Calculated properties

DFT-r2SCAN gives BaCuLaO₆Ti (Pmma, No. 51) a conduction-band effective mass along a of 0.93 m_e and an electron effective mass me* along the b direction of 0.99 m_e.